Computed values

crystal; space group; system; functional; remark; result
(110)-oriented cubic MnMoAs surface; F-43m; film 7.9 angstroms in thickness; r2SCAN; -; "avg. NN distance rNN 2.350 Å; height difference between the highest and lowest nuclei in the film 5.998 Å; shortest interatomic distance 2.306 Å"
(101)-oriented tetragonal In2Ni4Sr surface; I4/mcm; film 13.8 angstroms in thickness; r2SCAN; -; "avg. NN distance rNN 2.530 Å; height difference between the highest and lowest nuclei in the film 13.05 Å; shortest interatomic distance 2.263 Å"
tetragonal Rh6FeNb; P4/mmm; -; r2SCAN; -; "DOS near EF (about ±0.4 eV) 0.747 states/eV per atom; DOS spin polarization near EF 5.62 %; maximum local spin moment 3.449 μ_B"
rhombohedral FeInZn3O6; R3m; neutral vacant O site (site 4 of 6), relative to the pure elements, supercell of 33 atoms; HSE06; "not the ground state; doubtful: it includes the strain energy of another functional's geometry"; defect formation energy 4.29 eV
(110)-oriented monoclinic AuY2P2O surface; C2/m; film 7.7 angstroms in thickness; r2SCAN; -; IP 3.52 eV
delafossite silver indium oxide; -; Ti incorporated on the In sublattice, 1/7 substitution; r2SCAN; -; "cell length a 3.252 Å; c-axis lattice parameter 19.09 Å; average nearest-neighbor distance at the 6-coordinate dopant site 1.999 Å; volumetric strain based on volume per atom -1.221 %"
Ba2Sr3In5Sn; P-6m2; neutral Sr vacancy (5-fold site), 33-atom cell, from the pure elements; r2SCAN; -; defect formation energy 2.09 eV
monoclinic Bi2Ag3CuO6; Pc; -; HSE06; -; atomic volume 14.8 Å³ per atom